[r²SCAN] Tl2ZnSnF6 (space group R-3): theoretical energy gap = 2.87 eV